formula & symmetry & case & method & result \\
\hline
monoclinic NaLiNb$_{2}$Br$_{12}$ & Pc & - & HSE06@PBE & calculated direct gap E$_{g}$,dir 2.832 eV \\
SnO & - & neutral Sn vacancy in a sheet, 36-atom cell, O-rich & SevenNet-l3i5 (machine-learned potential) & E$_{form}$ -1.1 eV \\
monoclinic Sb$_{4}$Se$_{3}$Te$_{3}$ & C2/m & - & DFT-PBE & bulk modulus K 16 GPa \\
tetragonal TiTaNbC$_{3}$(110) surface & I4mm & 6.7 Å film & DFT-PBEsol & work function 3.7 eV \\